Task: estimate the PBE+U+D3(BJ)-ATM result for rhombohedral BaHfO6Sc2 (R32, #155) (remark: doubtful).
Answer: directionally averaged hole effective mass (harmonic mean) 0.944 m₀

Q: What does r²SCAN give for D019 GaTi3 (P63/mmc, #194) (+1.5% uniaxial strain along [11-20], other dimensions held) (remark: without LO-TO splitting)?
A: The highest Γ-point phonon frequency is 288 1/cm.

Task: estimate the PBEsol+D3 result for rhombohedral MgO3Si (R32, #155) (+2.4% uniaxial strain along [1-100], other dimensions held) (remark: doubtful).
Answer: directionally averaged hole effective mass (harmonic mean) 2.507 m₀

Q: What does GGA-PBE give for B2 MoW (Pm-3m, #221) (+1.5% biaxial strain in the (001) plane)?
A: The mean atomic volume is 16.2 Å³ per atom.

Task: estimate the GGA-PBEsol result for orthorhombic HfO8Sn3 (Pmmm, #47) (+3% biaxial strain in the (010) plane).
Answer: total energy per atom referenced to zero strain 31.84 meV atom⁻¹ and average in-plane stress (σ_xx + σ_yy)/2 (tensile > 0) 13.33 GPa

Task: estimate the HSE result for hexagonal Cu2NiSe3 (P-6m2, #187) (at 4.5 GPa) (remark: doubtful: the run may have ended in a false, metastable or unconverged electronic or spin state).
Answer: magnetic moment 0.25 μB per atom

Q: What does PET-MAD-S 1.6 (machine-learned potential) give for Pb6S3SeTe2 (C2/m)?
A: The ΔE_f is -0.62 eV/atom.

Task: estimate the GGA-PBEsol result for monoclinic CoGe4Ni2Ru (Pm, #6) (-1.5% biaxial strain in the (001) plane).
Answer: mean atomic volume 13.1 Å³ per atom

Task: estimate the GGA-PBEsol result for TaNbMo3 (Cm) (+2% uniaxial strain along [010], other dimensions held).
Answer: mean distance to the closest neighbouring atom 2.752 Å, d_min(Ta–first shell) 2.769 Å and longest Ta–neighbour distance in the first coordination sphere 3.240 Å

Q: What does rigid-ion Morse (force field) give for tetragonal BaO6SnSrTi (I-4, #82) (remark: doubtful)?
A: The mean atomic volume is 13.1 Å³ per atom.

Q: What does r²SCAN give for monoclinic Mo5W (C2/m, #12)?
A: The d_min(W–first shell) is 2.733 Å and the longest W–neighbour distance in the first coordination sphere is 2.737 Å.

Task: estimate the r²SCAN result for FeAl (Pm-3m) (at 7.5 GPa).
Answer: magnetic moment 0.37 μB per atom